Computed values

crystal, functional, nearest surface Co distance from adsorbate C [angstrom], internal C-C bond length of the adsorbate [angstrom], maximum C-H bond length within the adsorbate [angstrom], intra-adsorbate C–O bond length [angstrom], intra-adsorbate O–H bond length [angstrom]
CCH2OH(ads) on Co(0001), rev-vdW-DF2, 1.86, 1.50, 1.11, 1.43, 0.98